First-principles data

crystal, symmetry, method, 4d-projected electron count per Pd site in the occupied bands, band center ε_4d − EF of occupied Pd states [eV]
monoclinic PdCoLa4, C2/c, r2SCAN meta-GGA, 9.2, -3.41